Compound & System & Theory & Remark & Result \\
\hline
hydroxylated α-quartz SiO$_2$(0001) (9.7 geminal OH/nm²) & Zr atom (bonded to 4 Cl, and to 2 O of the surface) of intact adsorbed ZrCl4, surface coverage 0.70 nm⁻² & HSE06 ΔSCF on r²SCAN+rVV10 geometries & not checked against measurements; less sure for a transition metal in a compound & core-level Zr 3d5/2 binding-energy shift (relative to Zr bonded to 4 Cl in gaseous ZrCl4) -1.25 eV \\
hydroxylated monoclinic ZrO2(-111), with 4.5 bridging OH per nm² & Zr atom (in C9H17N2O3Zr; bonded to 2 N and 3 C, and to 2 O of the surface) of the adsorbed product of the step O-Zr(C5H5)(NMe2)2* + O3 → O-Zr(NMe2)2(C5H5O3)* (earlier: ZrCp(NMe2)3 binds at O-H and loses NMe2 as HNMe2), coverage 0.75 per nm² & HSE06 ΔSCF on r²SCAN+rVV10 geometries & its lab check passed, but had no case like this; the product may have lower forms; less sure for a transition metal in a compound & core-level Zr 3d5/2 binding-energy shift (relative to the substrate's own line) -0.83 eV \\
gaseous tetrakis(ethylmethylamido)zirconium (Zr(NEtMe)4) & Zr atom (bonded to 4 N), molecule in vacuo & HSE06 ΔSCF on r²SCAN+rVV10 geometries & its lab check passed, but lacked some of these elements; less sure for a transition metal in a compound & core-level Zr 3d5/2 binding-energy shift (relative to Zr bonded to 4 Cl in gaseous ZrCl4) -4.20 eV \\
Ru(0001), with a quarter layer of O in hcp hollows (2×2) & Zr atom (bonded to 3 N and 5 C, and to O of the surface) of intact adsorbed ZrCp(NMe2)3, coverage 0.99 per nm² & RPBE ΔSCF on r²SCAN+rVV10 geometries & not checked against measurements; less sure for a transition metal in a compound & core-level Zr 3d5/2 binding-energy shift (relative to Zr bonded to 3 N and 5 C in gaseous ZrCp(NMe2)3, after adding the adsorbate-free surface's work function) 0.23 eV \\
hydroxylated (0001) surface of α-Al$_2$O$_3$ with a bridging OH density of 15.3 nm⁻² & Zr atom (bonded to 4 Cl, and to 3 O of the surface) of intact adsorbed ZrCl4, surface coverage 0.73 nm⁻² & r²SCAN ΔSCF on r²SCAN+rVV10 geometries & not checked against measurements; less sure for a transition metal in a compound & core-level Zr 3d5/2 binding-energy shift (relative to Zr bonded to 4 Cl in gaseous ZrCl4) -2.86 eV; initial-state part of the Zr 3d5/2 shift (relative to Zr bonded to 4 Cl in gaseous ZrCl4) -1.77 eV; final-state (screening) part of the Zr 3d5/2 shift (relative to Zr bonded to 4 Cl in gaseous ZrCl4) -1.09 eV \\
Mo(110)-(2×1) with 0.5 ML of O in threefold hollow sites & Zr atom (in C9H17N2Zr; bonded to 2 N and 5 C, and to 2 O of the surface) of reacted ZrCp(NMe2)3 (split into C9H17N2Zr (on Mo and O) and C2H6N (on Mo)), surface coverage 0.89 nm⁻² & RPBE ΔSCF on r²SCAN+rVV10 geometries & not checked against measurements; other products may be lower; less sure for a transition metal in a compound & core-level Zr 3d5/2 binding-energy shift (relative to Zr bonded to 3 N and 5 C in gaseous ZrCp(NMe2)3, after adding the adsorbate-free surface's work function) 0.40 eV \\
β-Si$_3$N$_4$ (0001) facet functionalized with NH$_2$ at 6.0/nm² and NH at 6.0/nm² & Zr atom (in Cl2H2NZr; bonded to N and 2 Cl, and to 4 N of the surface) of the adsorbed product of the step N-ZrCl3* + NH3 → N-ZrCl2(NH2)* + HCl (earlier: ZrCl4 binds at N-H and loses Cl as HCl), surface coverage 0.67 nm⁻² & r²SCAN ΔSCF on r²SCAN+rVV10 geometries & not checked against measurements; the product may have lower forms; less sure for a transition metal in a compound & core-level Zr 3d5/2 binding-energy shift (relative to Zr bonded to 4 Cl in gaseous ZrCl4) -4.38 eV; initial-state part of the Zr 3d5/2 shift (relative to Zr bonded to 4 Cl in gaseous ZrCl4) -3.05 eV; final-state (screening) part of the Zr 3d5/2 shift (relative to Zr bonded to 4 Cl in gaseous ZrCl4) -1.33 eV \\
bare (010) surface of NiSi (space group Pnma, b < a and b < c) & Zr atom (bonded to 4 Cl, and to 2 Si and 3 Ni of the surface) of intact adsorbed ZrCl4, surface coverage 0.89 nm⁻² & PBEsol ΔSCF on r²SCAN+rVV10 geometries & not checked against measurements; the thin slab distorts; the surface is metastable, as it has a lower form; a bond of the surface opens; less sure for a transition metal in a compound & core-level Zr 3d5/2 binding-energy shift (relative to Zr bonded to 4 Cl in gaseous ZrCl4, after adding the adsorbate-free surface's work function) -3.69 eV \\
clean (001)-oriented C54 TiSi$_2$ surface & Zr atom (bonded to 4 Cl, and to 2 Si and 2 Ti of the surface) of intact adsorbed ZrCl4, surface coverage 0.64 nm⁻² & RPBE ΔSCF on r²SCAN+rVV10 geometries & not checked against measurements; the thin slab distorts; the surface is metastable, as it has a lower form; partly dissociated, with a bond stretched by over 18%; less sure for a transition metal in a compound & core-level Zr 3d5/2 binding-energy shift (relative to Zr bonded to 4 Cl in gaseous ZrCl4, after adding the adsorbate-free surface's work function) -5.67 eV \\
bare Cu(111) & Zr atom (bonded to 4 I, and to 3 Cu of the surface) of intact adsorbed ZrI4, coverage 1.14 per nm² & r²SCAN ΔSCF on r²SCAN+rVV10 geometries & not checked against measurements; less sure for a transition metal in a compound & core-level Zr 3d5/2 binding-energy shift (relative to Zr bonded to 4 I in gaseous ZrI4, after adding the adsorbate-free surface's work function) -2.98 eV; initial-state part of the Zr 3d5/2 shift (relative to Zr bonded to 4 I in gaseous ZrI4, after adding the adsorbate-free surface's work function) -0.29 eV; final-state (screening) part of the Zr 3d5/2 shift (relative to Zr bonded to 4 I in gaseous ZrI4, after adding the adsorbate-free surface's work function) -2.69 eV \\
dimerized Si(100) (2×1) fully covered by OH/H pairs, one per dimer, with the OH groups in line along one side of the row & Zr atom (bonded to 4 N, and to O of the surface) of intact adsorbed Zr(NMe2)4, surface coverage 0.85 nm⁻² & r²SCAN ΔSCF on r²SCAN+rVV10 geometries & not checked against measurements; at best metastable, as a reacted form is lower; less sure for a transition metal in a compound & core-level Zr 3d5/2 binding-energy shift (relative to Zr bonded to 4 N in gaseous Zr(NMe2)4) -0.50 eV; initial-state part of the Zr 3d5/2 shift (relative to Zr bonded to 4 N in gaseous Zr(NMe2)4) 0.55 eV; final-state (screening) part of the Zr 3d5/2 shift (relative to Zr bonded to 4 N in gaseous Zr(NMe2)4) -1.05 eV \\
hexagonal La$_2$O$_3$(0001) hydroxylated to 10.0 OH groups/nm² & Zr atom (in C9H17N2Zr; bonded to 2 N and 5 C, and to 2 O of the surface) of the adsorbed product of the step O-H* + ZrCp(NMe2)3 → O-Zr(C5H5)(NMe2)2* + HNMe2, surface coverage 0.83 nm⁻² & PBEsol ΔSCF on r²SCAN+rVV10 geometries & not checked against measurements; one of several forms of this termination; the surface is metastable, as it has a lower form; the product may have lower forms; a little less sure, as it converged slowly; less sure for a transition metal in a compound & core-level Zr 3d5/2 binding-energy shift (relative to Zr bonded to 3 N and 5 C in gaseous ZrCp(NMe2)3) -1.02 eV \\
amorphous InGaZnO$_4$ with 6.9 OH groups/nm² & Zr atom (in C11H24N3Zr; bonded to 3 N and 5 C, and to O of the surface) of reacted ZrCp(NMe2)3 (turned into C11H24N3Zr (with H from the slab, on Ga and O)), surface coverage 0.86 nm⁻² & PBEsol ΔSCF on r²SCAN+rVV10 geometries & not checked against measurements; one small patch, and a learned potential made the glass; the surface is metastable, as it has a lower form; other products may be lower; less sure for a transition metal in a compound & core-level Zr 3d5/2 binding-energy shift (relative to Zr bonded to 3 N and 5 C in gaseous ZrCp(NMe2)3) 0.96 eV \\
hydroxylated (0001) slab of wurtzite ZnO (bridging OH: 5.6 nm⁻²) & Zr atom (in Cl3Zr; bonded to 3 Cl, and to 2 O of the surface) of the adsorbed product of the step O-H* + ZrCl4 → O-ZrCl3* + HCl, surface coverage 0.92 nm⁻² & HSE06 ΔSCF on r²SCAN+rVV10 geometries & not checked against measurements; the slab has an unscreened polarization field; the product may have lower forms; less sure, as electrons probably drifted into a level that the hole pulls down; less sure for a transition metal in a compound & core-level Zr 3d5/2 binding-energy shift (relative to Zr bonded to 4 Cl in gaseous ZrCl4) -4.60 eV \\
bare Ir(111) surface & Zr atom (in C9H17N2Zr; bonded to 2 N and 5 C, and to 3 Ir of the surface) of reacted ZrCp(NMe2)3 (split into C9H17N2Zr (on Ir) and C2H6N (on Ir)), surface coverage 0.98 nm⁻² & PBEsol ΔSCF on r²SCAN+rVV10 geometries & not checked against measurements; other products may be lower; less sure for a transition metal in a compound & core-level Zr 3d5/2 binding-energy shift (relative to Zr bonded to 3 N and 5 C in gaseous ZrCp(NMe2)3, after adding the adsorbate-free surface's work function) 0.35 eV \\
bare RuAl (110) substrate & Zr atom (bonded to 4 N, and to Al of the surface) of intact adsorbed Zr(NMe2)4, surface coverage 1.00 nm⁻² & r²SCAN ΔSCF on r²SCAN+rVV10 geometries & not checked against measurements; less sure for a transition metal in a compound & core-level Zr 3d5/2 binding-energy shift (relative to Zr bonded to 4 N in gaseous Zr(NMe2)4, after adding the adsorbate-free surface's work function) -0.45 eV; initial-state part of the Zr 3d5/2 shift (relative to Zr bonded to 4 N in gaseous Zr(NMe2)4, after adding the adsorbate-free surface's work function) 1.82 eV; final-state (screening) part of the Zr 3d5/2 shift (relative to Zr bonded to 4 N in gaseous Zr(NMe2)4, after adding the adsorbate-free surface's work function) -2.27 eV \\
CoSi$_2$(111) (bare, Si-Co-Si termination) & Zr atom (bonded to 3 N and 5 C) of intact adsorbed ZrCp(NMe2)3, surface coverage 0.91 nm⁻² & r²SCAN ΔSCF on r²SCAN+rVV10 geometries & not checked against measurements; less sure for a transition metal in a compound & core-level Zr 3d5/2 binding-energy shift (relative to Zr bonded to 3 N and 5 C in gaseous ZrCp(NMe2)3, after adding the adsorbate-free surface's work function) 0.89 eV; initial-state part of the Zr 3d5/2 shift (relative to Zr bonded to 3 N and 5 C in gaseous ZrCp(NMe2)3, after adding the adsorbate-free surface's work function) 3.72 eV; final-state (screening) part of the Zr 3d5/2 shift (relative to Zr bonded to 3 N and 5 C in gaseous ZrCp(NMe2)3, after adding the adsorbate-free surface's work function) -2.83 eV \\
gaseous tetraethoxozirconium (Zr(OEt)4) & Zr atom (bonded to 4 O), molecule in vacuo & PBEsol ΔSCF on r²SCAN+rVV10 geometries & its lab check passed, but lacked some of these elements; less sure for a transition metal in a compound & core-level Zr 3d5/2 binding-energy shift (relative to Zr bonded to 4 Cl in gaseous ZrCl4) -2.56 eV \\